Computed values

## vacant Ge site near the interface between a SiO2 layer and the underlying Si0.5Ge0.5(001) held at the in-plane lattice constant of Si, d_int = 3.7 Å in Si0.5Ge0.5 (interface #1), 1NN shell: 1 Ge, 3 Si
TASK results
remark: one site in one model; the same calculation in HSE06 missed its lab check
effective correlation energy U (charge -1): 0.15 eV

## near-interface interstitial O atom in the SiO2-on-GaN(1-100) stack, 0.5 Å from interface 1 in a-SiO2, bonded to 2 Si for q = 0 and to 2 Si for q = -2
r2SCAN results
remark: one site in one model; the defect moves or rebonds away from this site; not converged with the cell's size; the same calculation in HSE06 missed its lab check
effective correlation energy U (charge -1): -0.55 eV

## an Al vacancy near the interface of pseudomorphic Al0.25Ga0.75N on GaN(0001), 3.5 Å into the Al0.25Ga0.75N from interface 2, the N face, (000-1), of GaN against Al0.25Ga0.75N, at a site bonded to 4 N
HSE06 results
remark: one site in one model; a broken-symmetry spin state; this method missed its lab check
effective correlation energy U (charge 0): 0.71 eV

## interstitial O at the interface between SiO2 and Si0.75Ge0.25(001) strained to the Si lattice, 2.4 Å from interface 1 in a-SiO2, bonded to 2 Si for q = 0 and to 2 Si for q = -2
HISS results
remark: one site in one model; the defect moves or rebonds away from this site; its depth differs with its charge; the same calculation in HSE06 missed its lab check
effective correlation energy U (charge -1): 0.85 eV